compound & system & method & remark & initial-state ΔBE(In 1s) vs. the In mean in the defect-free film [eV] & initial-state contribution to the In 1s binding energy shift, referenced to the same atom with no defect present [eV] \\
\hline
a-InGaO (In:Ga = 2:1) & In atom (bonded to 6 O; 2.96 Å from the defect) at an O vacancy holding two H (charge 0; as two H on metals; the missing O was bonded to 1 In and 2 Ga; nearest metals Ga at 1.9 Å, Ga at 2.0 Å, In at 2.5 Å, In at 3.1 Å and In at 3.3 Å) & DFT-r2SCAN & not checked against measurements; a learned potential made the glass; with the core hole its sign may differ & 0.25 & 0.07 \\
a-InGaZnO (In:Ga:Zn = 10:1:1) & In atom (bonded to 6 O; 2.70 Å from the defect) at an O vacancy holding two H (charge +2; as one H on metal and a hydroxyl; the missing O was bonded to 2 Ga and 1 Zn; nearest metals Ga at 1.8 Å, Zn at 1.9 Å, Ga at 2.8 Å, Ga at 3.2 Å and In at 3.5 Å) & DFT-r2SCAN & not checked against measurements; a learned potential made the glass; without the cell's charged background, about 0.2 eV higher per unit of positive charge; with the core hole its sign may differ & -0.05 & 0.20 \\
a-InGaO (In:Ga = 1:1) & In atom (bonded to 5 O; 3.43 Å from the defect) at an O vacancy (charge 0; the missing O was bonded to 1 In and 2 Ga; nearest metals Ga at 1.5 Å, In at 1.6 Å, Ga at 2.6 Å, Ga at 3.3 Å and In at 3.4 Å) & DFT-r2SCAN & not checked against measurements; a learned potential made the glass; with the core hole its sign may differ & -0.08 & -0.01 \\
a-InGaZnO$_4$ obtained at a quenching rate of 3 K ps⁻¹ & In atom (neighbours O at 2.01, 2.02, 2.12, 2.33 and 2.43 Å; nearest metal In at 3.14 Å; 3.89 Å from the defect) at interstitial H (charge +1; as a hydroxyl; nearest metals Ga at 2.3 Å, Ga at 2.6 Å, In at 2.8 Å, Zn at 2.9 Å and In at 3.0 Å) & DFT-r2SCAN & not checked against measurements; a learned potential made the glass; includes a lasting rearrangement of the glass; without the cell's charged background, about 0.2 eV higher per unit of positive charge; with the core hole its sign may differ & -0.01 & 0.49 \\
a-InGaO (In:Ga = 3:1) & In atom (bonded to 5 O; 3.82 Å from the defect) at an O vacancy (charge 0; the missing O was bonded to 4 In; nearest metals In at 1.7 Å, In at 2.2 Å, In at 2.4 Å, In at 2.8 Å and In at 3.3 Å) & DFT-r2SCAN & not checked against measurements; a learned potential made the glass; it may ionize in a larger cell; with the core hole its sign may differ & 0.08 & -0.03 \\
amorphous In-Ga-Zn oxide (In:Ga:Zn = 3:1:1) & In atom (bonded to 5 O; 2.82 Å from the defect) at an O vacancy with one H 3.4 Å away (charge -1; as H on metal; the missing O was bonded to 2 In, 1 Ga and 1 Zn; the metals nearest to the vacant site are In at 1.9 Å, In at 1.9 Å, In at 2.5 Å, Zn at 2.5 Å and Ga at 3.3 Å) & DFT-r2SCAN & not checked against measurements; a learned potential made the glass; metals trap two of the electrons, and in HSE06 such forms are almost never as stable as charge +1; without the cell's charged background, about 0.2 eV higher per unit of positive charge; with the core hole its sign may differ & -0.49 & -0.72 \\
a-InGaZnO (In:Ga:Zn = 2:3:1) & In atom (bonded to 4 O and 1 H; to 4 O without the defect; 1.87 Å from the defect) at an O vacancy holding two H (charge +2; as one H on metal and a hydroxyl; the missing O was bonded to 2 In and 1 Ga; nearest metals Ga at 1.8 Å, In at 2.1 Å, In at 2.5 Å, Ga at 2.9 Å and Zn at 3.1 Å) & DFT-r2SCAN & not checked against measurements; a learned potential made the glass; without the cell's charged background, about 0.2 eV higher per unit of positive charge; with the core hole its sign may differ & 0.93 & 0.95 \\
a-InGaZnO (In:Ga:Zn = 3:2:1) & In atom (bonded to 5 O and 1 H; to 6 O without the defect; 2.24 Å from the defect) at an O vacancy holding two H (charge +2; as one H on metal and a hydroxyl; the missing O was bonded to 3 In and 1 Ga; nearest metals In at 2.1 Å, In at 2.2 Å, Ga at 2.4 Å, In at 2.4 Å and Ga at 3.7 Å) & DFT-r2SCAN & not checked against measurements; a learned potential made the glass; without the cell's charged background, about 0.2 eV higher per unit of positive charge; with the core hole its sign may differ & 0.22 & 0.43 \\
a-InGaZnO (In:Ga:Zn = 4:1:1) & In atom (bonded to 5 O; 2.58 Å from the defect) at interstitial H (charge -1; as a hydroxyl; nearest metals In at 2.4 Å, Ga at 2.5 Å, In at 2.5 Å, In at 2.6 Å and Zn at 2.7 Å) & DFT-r2SCAN & not checked against measurements; a learned potential made the glass; it may ionize in a larger cell; metals trap two of the electrons, and in HSE06 such forms are almost never as stable as charge +1; includes a lasting rearrangement of the glass; without the cell's charged background, about 0.2 eV higher per unit of positive charge; with the core hole its sign may differ & 0.34 & 0.31 \\
a-InGaZnO (In:Ga:Zn = 1:4:1) & In atom (bonded to 5 O; 3.86 Å from the defect) at an O vacancy (charge +2; the missing O was bonded to 1 In and 2 Ga; nearest metals In at 1.8 Å, Ga at 2.2 Å, Ga at 2.5 Å, In at 3.2 Å and Ga at 3.5 Å) & DFT-r2SCAN & not checked against measurements; a learned potential made the glass; includes a lasting rearrangement of the glass; without the cell's charged background, about 0.2 eV higher per unit of positive charge; with the core hole its sign may differ & 0.40 & 0.22 \\
a-In$_2$O$_3$ & In atom (bonded to 6 O; 2.94 Å from the defect) at interstitial H (charge -1; as H on metal; nearest metals In at 1.7 Å, In at 2.2 Å, In at 2.6 Å, In at 2.8 Å and In at 2.9 Å) & DFT-r2SCAN & not checked against measurements; a learned potential made the glass; usually not the lowest form at this charge; without the cell's charged background, about 0.2 eV higher per unit of positive charge; with the core hole its sign may differ & -0.12 & 0.09 \\
amorphous In-Ga oxide (In:Ga = 1:2) & In atom (bonded to 5 O; 3.56 Å from the defect) at an O vacancy with two H 3.5 and 4.1 Å away (charge 0; as two H on metals; the missing O was bonded to 1 In and 2 Ga; the metals nearest to the vacant site are Ga at 2.0 Å, In at 2.0 Å, Ga at 2.3 Å, In at 3.0 Å and In at 3.5 Å) & DFT-r2SCAN & not checked against measurements; a learned potential made the glass; with the core hole its sign may differ & 0.03 & -0.11 \\
a-InZnO (In:Zn = 5:1) & In atom (bonded to 6 O; to 7 O without the defect; 3.74 Å from the defect) at an O vacancy with one H 2.3 Å away (charge -1; as H on metal; the missing O was bonded to 1 In and 2 Zn; the metals nearest to the vacant site are Zn at 1.5 Å, Zn at 1.6 Å, In at 1.8 Å, In at 3.0 Å and In at 3.7 Å) & DFT-r2SCAN & not checked against measurements; a learned potential made the glass; it may ionize in a larger cell; metals trap two of the electrons, and in HSE06 such forms are almost never as stable as charge +1; without the cell's charged background, about 0.2 eV higher per unit of positive charge; with the core hole its sign may differ & -0.12 & -0.36 \\
a-InGaZnO (In:Ga:Zn = 3:1:2) & In atom (bonded to 6 O; 3.62 Å from the defect) (the lower in shift of 2 such) at interstitial H (charge -1; as H on metal; nearest metals Ga at 1.7 Å, In at 1.9 Å, In at 2.3 Å, Zn at 3.2 Å and Ga at 3.5 Å) & DFT-r2SCAN & not checked against measurements; a learned potential made the glass; usually not the lowest form at this charge; without the cell's charged background, about 0.2 eV higher per unit of positive charge; with the core hole its sign may differ & -0.31 & -0.22 \\
a-InZnO (In:Zn = 1:5) & In atom (bonded to 6 O; 2.92 Å from the defect) at interstitial H (charge -1; as a hydroxyl; nearest metals Zn at 2.5 Å, Zn at 2.5 Å, Zn at 2.6 Å, Zn at 2.7 Å and In at 2.9 Å) & DFT-r2SCAN & not checked against measurements; a learned potential made the glass; it may ionize in a larger cell; metals trap two of the electrons, and in HSE06 such forms are almost never as stable as charge +1; includes a lasting rearrangement of the glass; without the cell's charged background, about 0.2 eV higher per unit of positive charge; with the core hole its sign may differ & 0.08 & -0.15 \\
a-InGaZnO (In:Ga:Zn = 2:1:1) & In atom (bonded to 5 O; to 6 O without the defect; 3.65 Å from the defect) at an O vacancy (charge +2; the missing O was bonded to 1 In and 2 Ga; nearest metals Ga at 1.7 Å, Ga at 2.2 Å, In at 2.3 Å, Zn at 3.1 Å and In at 3.3 Å) & DFT-r2SCAN & not checked against measurements; a learned potential made the glass; includes a lasting rearrangement of the glass; without the cell's charged background, about 0.2 eV higher per unit of positive charge; with the core hole its sign may differ & 0.72 & 0.23 \\